First-principles data

Crystal  Symmetry  Case  Functional  Result
PbGaF7  Imma  -  r2SCAN+rVV10  bulk modulus B 37 GPa
Th2Te3Se  No. 11  (102)-oriented surface  r2SCAN+rVV10  surface energy σ 0.68 J m⁻²
LaRhPdSi2  No. 119  (001)-oriented surface  r2SCAN meta-GGA  surface energy σ 1.37 J m⁻²
Sc2TiAl6  I41/amd  (001) surface  r2SCAN meta-GGA  surface energy σ 1.56 J m⁻²
KSr3Ir2Ta2O12  P42/n  -  r2SCAN meta-GGA  site magnetic moment (max.) 0.23 μ_B; net magnetization 0.05 T; magnitude of the spin polarisation P at the Fermi energy 75 %; energetic preference for ferromagnetism over the lowest-lying alternative ordering 7 meV per magnetic atom
Ba2Mg8Mn3Rh6Pd6  No. 166  -  r2SCAN+rVV10  heat of formation -0.53 eV/atom
VO2F  No. 9  -  r2SCAN meta-GGA  theoretical density 3.47 g/cm3; energy relative to competing phases 3 meV atom⁻¹; cohesive energy (E_coh) 5.45 eV/atom
Li3Y7Ge2S8  No. 2  -  r2SCAN meta-GGA  theoretical density 3.95 g/cm3; energy relative to competing phases 15 meV atom⁻¹; cohesive energy (E_coh) 5.20 eV/atom
BiHf5Si5BO24  No. 44  -  r2SCAN+rVV10  theoretical density 7.13 g/cm3; energy relative to competing phases 46 meV atom⁻¹; cohesive energy (E_coh) 6.90 eV/atom
RbW2O6  No. 51  (100)-oriented surface  r2SCAN meta-GGA  adsorption energy of the undissociated H2 molecule with the r²SCAN meta-GGA -0.09 eV
KCa6O6(O2)  No. 14  -  r2SCAN+U  theoretical density 3.21 g/cm3; energy relative to competing phases 56 meV atom⁻¹; total DOS at the Fermi energy 0.09 per eV per atom
Cr7C5  No. 12  -  r2SCAN meta-GGA  bulk modulus B 164 GPa